1. β-SiC, carbon vacancy paired with a silicon vacancy, in its lowest form at each charge: r2SCAN (remark: not checked against measurements) E(+/0) - E_VBM 0.73 eV, pressure coefficient of ε(+1/0) − EV -10 meV/GPa, pressure coefficient of EC − ε(+1/0) 7 meV/GPa
2. gas-phase reaction [InCl2(OtBu)]2 → 2 InCl2(OtBu): CCSD(T)//PBE0-D3(BJ) (remark: not checked against measurements) dissociation enthalpy at 298 K 264.2 kJ/mol